When substitutional Sr in silicon-I (charge state +1, 1 unpaired electron, off-center Sr, free-carrier scattering neglected) is calculated with r²SCAN + T-matrix and Boltzmann transport (remark: this method missed its lab check on dopants that give free carriers; leaves out scattering by the defect's spin or reorientation; rough, as its spin state depends on the k-points; rough, as an atom is too loosely held to be harmonic), the κ_ph (T = 300 K, n_def = 1 × 10¹⁷ cm⁻³) is 163 W/mK, the k_L (300 K, defect conc. 1e18 cm⁻³) is 154 W/mK, the phononic thermal conductivity at room temperature with 1 × 10¹⁹ defects per cubic centimetre is 114 W/mK and the lattice thermal conductivity at room temperature for a defect concentration of 1 × 10²⁰ cm⁻³ is 45.3 W/mK.

We ran r²SCAN+rVV10 on the reaction Zn-O + H2 → Zn-H + H-O of one molecule with one Zn-O bond in amorphous Zn2SiO4 (at one 1.94 Å bond picked as typical, with the attacked Zn bonded to 4 O, and the leaving O to 1 Si and 2 Zn at angles of 101° and 134° to the bond, at the transition state) (remark: a learned potential made the glass; other bonds change too; reducing the cations instead may be far more favourable) and found that its atoms-in-molecules (AIM) charge on the Zn undergoing attack is 1.25 e, its Bader charge q(O) of the leaving atom is -1.45 e, its Bader charge q of the attacking H from the incoming molecule is -0.38 e and its q_Bader(transferred H) is 0.46 e.

When an ordered monolayer of the alkyne C10H18 (C-H* + R-C≡CH → C-CH=CHR*, R = octyl) on diamond(111) with each outermost C atom bearing one H (3.65 molecules/nm², 1 per cell) is calculated with rev-vdW-DF2 (remark: this kind of calculation missed its lab check), the monolayer thickness d between the uppermost atoms of the uncoated substrate and of the molecules, neglecting H is 9.5 Å.

We ran r²SCAN on HSE06 geometries on substitutional Cd in diamond-cubic germanium [No. 227] (at the measured lattice, charge -1, spin 1/2, about Cs symmetry, nucleus: Ge with 3 Ge at 2.42 to 2.43 Å and 1 Cd at 2.51 Å, 4.15 Å from the atom with the most spin) (remark: probably depends on the cell's size; sensitive to the k-mesh) and found that its Voronoi atomic spin population ρ is 0.004 electrons.

When a single niobium adatom at a close-packed step of Pt(100) is calculated with RPBE (remark: the adatom is metastable, as it's lower once it enters or rearranges the surface), the energy at the lower step edge relative to the terrace is -0.356 eV.

When the gas-phase dissociative electron attachment e⁻ + NbPhCl4 → NbCl4 + Ph⁻ is calculated with r²SCAN-D4//ωB97X-D3(BJ) (remark: not checked against measurements), the thermodynamic energy threshold E_thr at 0 K is 1.24 eV.

We ran LAK on r²SCAN geometries on an In atom (bonded to 4 O; to 5 O without the defect; 2.97 Å from the defect) at interstitial H (charge +1; as a hydroxyl; nearest metals Ga at 2.4 Å, Ga at 2.5 Å, Ga at 2.9 Å, In at 3.0 Å and Ga at 3.1 Å) in a-InGaO (In:Ga = 1:5) (remark: such values missed their lab check, which had only other elements; a learned potential made the glass; includes a lasting rearrangement of the glass) and found that its ¹¹⁵In nuclear quadrupole coupling constant (C_Q) is 346 MHz.

We ran PW6B95-D3(BJ)//ωB97X-D3(BJ) on the gas-phase protolysis AlH(CH3)2 + CH3CH2OH → AlH(CH3CH2O)(CH3) + CH4 (remark: the same calculation in ωB97M-V missed its lab check on activation energies) and found that its enthalpy of the singlet transition state relative to the separated reactants at 298 K is -22.8 kJ/mol.

We ran binary-encounter-Bethe (BEB) theory on G0W0 levels//ωB97X-D3(BJ) on gaseous VO(OMe) (name: methoxooxovanadium) (remark: not checked against measurements) and found that its electron-impact ionization rate constant (Maxwellian EEDF, T_e = 2 eV) is 3.3e-16 m³/s, its electron-impact ionization rate constant (Maxwellian EEDF, T_e = 3 eV) is 2.5e-15 m³/s, its electron-impact ionization rate constant (Maxwellian EEDF, T_e = 5 eV) is 1.5e-14 m³/s and its electron-impact ionization rate constant (Maxwellian EEDF, T_e = 10 eV) is 7.4e-14 m³/s.

When a pair made of Hf substituting for Al and C substituting for Al in alpha-alumina (charge +1, spin 1/2, about C3 symmetry, nucleus: O with 4 Al at 1.84 to 2.00 Å, 3.86 Å from the atom with the most spin, mean of 3 alike) is calculated with HSE06 (remark: this charge is never the stable one), the isotropic ¹⁷O HFCC is -6.31 MHz, the electron–nuclear dipolar coupling constant T for ¹⁷O (A∥ = A_iso + 2T) is -0.79 MHz, the ¹⁷O nuclear quadrupole coupling e²Qq/h is 2.64 MHz, the asymmetry of the EFG tensor is 0.56, the Voronoi atomic spin population ρ is 0.005 electrons and the s contribution to the site's PAW-sphere spin magnetisation is 0.001 electrons.

We ran PBE0-D3(BJ) on r²SCAN+rVV10 geometries on the reaction Ca-O + H2 → Ca-H + H-O of one molecule with one Ca-O bond in CaMgSi2O6 (amorphous) (typical Ca–O bond of 2.47 Å, with 5 O around the attacked Ca and 1 Si, 2 Mg and 1 Ca on the leaving O, at angles of 92°, 97° and 117° to the bond) (remark: a learned potential made the glass) and found that its calculated band gap E_g at Γ of the pristine host (no molecule present) is 6.69 eV, its calculated supercell band gap at Γ with the unreacted molecule nearby is 6.77 eV, its calculated E_LUMO − E_HOMO at Γ for the TS cell is 4.63 eV and its calculated HOMO–LUMO gap of the product cell at Γ is 5.21 eV.

We ran PBEsol on a rock-salt CaO supercell with 8 of its 16 Ca atoms replaced by Zn (SQS, no configurational averaging, zero stress, space group: P1) (remark: not checked against measurements) and found that its calculated bandgap is 2.07 eV.

We ran r²SCAN on MgZnO2 in space group Pmc2₁ with 3.12% Sb substitution on the Zn sublattice, 6.6×10²⁰ cm⁻³ (ordered alloy, periodic array of neutral dopants, at the undoped r2SCAN lattice, site symmetry m) (remark: not checked against measurements; another form is close in energy, and other methods may prefer it) and found that its average Sb nearest-neighbor distance is 2.140 Å, its smallest first-neighbour distance around antimony is 2.136 Å, its maximum Sb–ligand bond length is 2.147 Å, its displacement Δr of Sb relative to the host lattice site is 0.07 Å, its mean bond distance between the atom to be replaced and its first neighbours in the perfect host crystal is 1.982 Å and its ⟨Δa/a⟩ expected on full cell relaxation is 0.355 %.

We ran r²SCAN on vacancy-assisted Bi migration in trigonal divanadium nitride (V2N) [No. 162] (on the V sublattice, in a pair with one V vacancy) (remark: this method missed its lab check) and found that its extrinsic diffusion activation energy (fixed vacancy concentration) is 0.60 eV.

When an O atom (bonded to 3 In and 1 Zn; 3.27 Å from the defect) at interstitial H (charge -1; as a hydroxyl; nearest metals In at 2.6 Å, Zn at 2.8 Å, In at 2.8 Å, In at 2.9 Å and In at 3.0 Å) in amorphous indium gallium zinc oxide with an atomic ratio of In:Ga:Zn = 3:1:1 is calculated with LAK on r²SCAN geometries (remark: such values missed their lab check; a learned potential made the glass; it may ionize in a larger cell; metals trap two of the electrons, and in HSE06 such forms are almost never as stable as charge +1; includes a lasting rearrangement of the glass), the ¹⁷O QCC (C_Q) is -2.10 MHz.

When t-HfO2 (P42/nmc) with 12.5% La on cation sites and compensating O vacancies on 3.12% of O sites, the dopants filling successive adjacent cation planes perpendicular to the a axis of the polar phase (Hf28La4O62 supercell, cell shape and volume relaxed to zero stress) is calculated with PBEsol (remark: not checked against measurements; the tetragonal cell is distorted, and is tetragonal only on average), the calculated bandgap (counting any defect levels) is 4.12 eV.

When Fe on Zr's site in HfZrO4 [P-1] (an ordered alloy) is calculated with DD-RSH-CAM (remark: this method missed its lab check on levels), the full width at half maximum of the emission band at room temperature for hole capture at charge -2 is 0.70 eV.

We ran r²SCAN on r²SCAN+rVV10 geometries on an F atom (bonded to W, and to Al of the surface; accepting an H bond from N) of intact adsorbed WF6 on AlN(10-10) with one OH adsorbed at each top-layer Al site and one H at each top-layer N site (surface concentration Γ = 1.08 nm⁻²) (remark: the surface is metastable, as it has a lower form; partly dissociated, with a bond stretched by over 18%; at best metastable, as a reacted form is lower; a bond of the surface opens) and found that its initial-state Bader charge of F (no core hole) is -0.82 e, its q_Bader(F) with the core hole (hole charge included) is -0.07 e and its number of electrons gained by the adsorbate on core-hole formation from Bader analysis, which overestimates the charge transfer is 0.11.

We ran PBEsol on HSE06 geometries on a pair made of F substituting for O and Ca substituting for Hf in monoclinic hafnium oxide (charge 0, spin 1/2, on the O site with 3 Hf at a mean 2.08 Å, about C1 symmetry, nucleus: Ca with 1 F at 2.23 Å and 6 O at 2.25 to 2.38 Å, part of the defect, 2.35 Å from the atom with the most spin) (remark: this charge is never the stable one; the sign means little, as η is near 1) and found that its eQV_zz/h for ⁴³Ca is 3.10 MHz.

When t-Hf0.5Zr0.5O2:Ga (P42/nmc) with 12.5% Ga on the cation sublattice and 3.12% charge-compensating V_O on the O sublattice (Hf14Zr14Ga4O62 SQS supercell, one configuration, matched to the polar phase's (001) plane at -2% biaxial strain, own lowest-energy orientation) is calculated with HSE06 on r²SCAN+rVV10 geometries (remark: not checked against measurements; the tetragonal cell is distorted, and is tetragonal only on average), the offset of the highest occupied level from that of the polar Pca2_1 film, aligned at the anions is -0.02 eV and the conduction band edge relative to that of the polar Pca21 film, with levels aligned at the anions is -0.08 eV.

We ran r²SCAN-D4//ωB97X-D3(BJ) on the reactant complex of the gas-phase oxidative addition RhCl(CO) + Cl2 → RhCl3(CO) (triplet) (remark: not checked against measurements) and found that its H(298 K) − ΣH(free reactants, 298 K) is -44.6 kJ/mol.

We ran LC-ωPBE-D3(BJ)/SMD//B3LYP-D4 with no outer waters on the formation of [Ru(C6H4O2)3]³⁻ and 2 H2O from [Ru(C6H4O2)2(H2O)2]⁻ and C6H4O2²⁻ in water (ligand, in any protonation state: catecholate) (remark: the same calculation in ωB97M-V/SMD missed its lab check; the method's mean absolute error on like measurements is 10.4 log units) and found that its log10 of the association constant at 25 °C is 20.5.

When the aqueous cleavage of the Si-O bond of Si(OH)3-OH by water (helped by NH4⁺) (3 additional explicit H₂O, etchant at 1 mol L⁻¹, associative reaction path) is calculated with DLPNO-CCSD(T)/CBS//B3LYP-D4 plus ωB97M-V/SMD solvation (remark: this method missed its lab check; in ωB97M-V/SMD it lies below a neighboring minimum, so is no barrier from that side), the relative Gibbs energy of TS1 (Si-O bond forming and H transfer, 25 °C, separated reactants taken as zero) is 96.7 kJ/mol and the Gibbs free energy of TS2 (Si–O bond cleavage with H transfer) relative to the separated reactants at 25 °C is 94.5 kJ/mol.

When an O vacancy with added H and OH near the interface of HfO2/SiO2 on Si(001) (in amorphous SiO2, 0.1 Å from interface 1, where the upper (001) face of Si meets SiO2) is calculated with HISS (remark: one site in one model; a metastable level in HSE06; a lower structure may be missing; the same calculation in HSE06 missed its lab check), the thermodynamic transition level ε(+2/+1) relative to the Si valence band maximum is 0.17 eV.

When the etch step (*O)2SiF2 + HF(g) + H2O(g) → (*O)SiF3 + *OH + H2O(g) (HF breaking the Si-O back bond, with H2O as the proton's relay; once the site has reacted with 1 HF) on amorphous SiO2 with 4.1 × 10¹⁴ F atoms/cm² (Si site with initial bond lengths Si-F 1.56, 1.57 Å and Si-O 1.60, 1.60 Å, breaking the 1.60 Å bond, 1.45 nm² cell) is calculated with rev-vdW-DF2//r²SCAN+rVV10 (remark: r2SCAN+rVV10 missed its lab check on barriers; a barrierless path may exist; a higher saddle may lie on the way; one patch of a glass that a learned potential made; one site of one small amorphous model; the saddle covers only a later part of the step; the surface is metastable, as it has a lower form), the activation energy from the adsorbed state is 0.16 eV, the saddle-point energy relative to the separated-reactant asymptote is -0.75 eV and the overall reaction barrier, taken as the greatest climb from any state to a later one on the energy profile including desorption is 0.51 eV.

When a single Ta adatom on the Os(0001) surface is calculated with r²SCAN+rVV10, the shortest interatomic distance to Os at the equilibrium adsorption site (lowest in energy) is 2.45 Å, the height above the topmost atom of the clean surface at the most stable adsorption site is 1.87 Å, the Bader charge in the ground-state adsorption site is 0.97 e, the absolute value of the Hirshfeld-projected spin moment on the adatom, most stable site is 0.00 μB and the E(hcp) − E(fcc) is -0.436 eV.

We ran r²SCAN on Au substituting for Ta in hexagonal tantalum nitride (TaN) [No. 187] (remark: not checked against measurements) and found that its heat of solution of gold (references: bulk Au and bulk Ta) is 5.97 eV.

We ran harmonic transition-state theory on rev-vdW-DF2 on the decomposition of surface-bound RuF5 to surface-bound RuF4 and F on Ru(0001) with 7.9 coadsorbed NH per nm² (slab area 1.02 × 10⁻¹⁴ cm² per cell) (remark: this method missed its lab check on clean surfaces' barriers; the layer rearranges into a higher form than its reference, and a lower one may exist; may be too fast, as any rise to the separated fragments isn't counted) and found that its log10 of the forward rate constant in s⁻¹ at 200 °C is 7.3, its log10 of the forward rate constant in s⁻¹ at 300 °C is 8.4, its log10 of the forward rate constant in s⁻¹ at 400 °C is 9.2 and its log10 γ (reaction probability per gas-phase collision with the surface, no blocking by the layer, 300 °C) is 0.0.

We ran ωB97M-V//r²SCAN+rVV10 on trifluoroacetylacetone (enol) adsorbed on bare monoclinic ZrO2(-111) (coverage 0.75 per nm², reacted: split into C5H4O2F3 (on Zr) and H (on O), 1 O-H bond opened) (remark: not checked against measurements; other products may be lower) and found that its adsorption energy with surface reaction, referenced to the gas-phase molecule (exothermic negative) is -3.08 eV.

We ran DD-r²SCAN on a pair made of a Ga vacancy and Al substituting for Ga in alpha-gallium nitride (spin state with total moment 3 μB for defect charge 0 and 2 μB for defect charge -1) (remark: the spin is unsure) and found that its E(−/0) - E_VBM is 1.68 eV and its E_CBM - E(−/0) is 2.01 eV.

We ran HSE06-D3(BJ)//r²SCAN+rVV10 on a neutral Ca atom on Ga's site in clean (11-20) surface of GaN (slab model with a 1.14 nm² lateral cell) (remark: r2SCAN+rVV10 missed its lab check) and found that its segregation energy from the fifth to the second atomic layer (negative if favourable) is -0.65 eV, its segregation energy, E(atomic layer 3) − E(atomic layer 5) is -0.27 eV and its segregation energy from the fifth atomic layer to the fourth atomic layer (negative if favourable) is -0.28 eV.

When an ordered alloy with Si on 1 of 16 Cu sites in copper (Cu) [No. 225] (charge-neutral Cu15Si supercell (Im-3m) under uniaxial tensile stress along [110]) is calculated with r²SCAN (remark: not checked against measurements; earlier instabilities weren't tested), the ideal strength in tension (first peak of the true stress vs. strain curve) is 5.05 GPa, the engineering tensile strain at peak stress is 6.9 % and the change in ideal tensile strength relative to the pure host is -7.0 %.